Simulation summary

W diffusion along the Σ3(111)[1-10] symmetric tilt GB in fcc Ir
functional: RPBE
remark: the same calculation in r2SCAN missed its lab check
segregation energy, E_seg, with respect to the most stable bulk site in Ir (negative for attraction): -0.07 eV